DFT results

According to RPBE at r2SCAN's lattice, hydrogen at an interstitial site next to an aluminum atom occupying a silicon lattice site in alpha-quartz silica (charge 0, C1 symmetry, local vibrational mode: the only one, mainly a stretch of O-H) has a harm. freq. of 3455 1/cm.
According to RPBE at r2SCAN's lattice, C on Si's site next to N on Si's site in diamond cubic Si [Fd-3m] (charge 0, C3v symmetry, local vibrational mode: the highest of 2, 2-fold degenerate) has a harmonic vibrational frequency (64-site supercell, single k-point) of 741 1/cm.
According to GGA-PBEsol, the band of the O-H stretch of hydrogen-bonded OH bonded to two Hf (2 modes per cell) at the reacting site before the step O-H* + SiMe3(NMe2) → O-SiMe3* + HNMe2 on hydroxylated monoclinic HfO2(001), with 7.6 bridging OH per nm² (1.1 nm² cell) (remark: such values missed their lab check in r2SCAN+rVV10) has an intensity-weighted band centre (harmonic) of 3152 1/cm.
At the GGA-PBEsol level, the band of the N-H stretch of weakly hydrogen-bonded NH bonded to two Si (one mode per cell) at the reacting site after the step N-H* + SiH2I2 → N-SiH2I* + HI on β-Si3N4(0001) surface terminated with 6.0 NH2 and 6.0 NH per nm² (1.5 nm² cell) (remark: such values missed their lab check in r2SCAN+rVV10; the product may have lower forms) shows a harm. freq. of 3321 1/cm.
At the PBEsol at r2SCAN's lattice level, interstitial C next to interstitial H in 4H-SiC [P63mc] (4H polytype, charge 0, Cs symmetry, local vibrational mode: the highest of 7, mainly a stretch of C-H) shows a harm. freq. of 2769 1/cm.
According to GGA-PBEsol, the band of the antisymmetric deformation of GeH3 bonded to Ge (2 modes per cell) at the reacting site before the step GeH3* → GeH* + H2(g) (at the two atoms of one dimer (Ge-GeH3 and Ge-H)) on Ge (001) (2×1 phase, H-capped elsewhere) (2.6 nm² cell) has an intensity-weighted band centre (harmonic) of 842 1/cm.
At the PBEsol at r2SCAN's lattice level, hydrogen at an interstitial site next to a manganese atom occupying a gallium lattice site in wurtzite gallium nitride (charge +1, Cs symmetry, local vibrational mode: the 3rd highest of 4) (remark: may lie within the host's longitudinal optical band) shows a harm. freq. of 752 1/cm.
At the ωB97X-D3(BJ) level, gaseous SiH2F (name: fluorosilyl radical) shows a harmonic frequency 1 of 6 (lowest to highest) of 712 1/cm, a harmonic frequency 2 of 6 (lowest to highest) of 805 1/cm, a harmonic frequency 3 of 6 (lowest to highest) of 876 1/cm, a harmonic frequency 4 of 6 (lowest to highest) of 937 1/cm, a harmonic frequency 5 of 6 (lowest to highest) of 2201 1/cm and a harmonic frequency 6 of 6 (lowest to highest) of 2235 1/cm.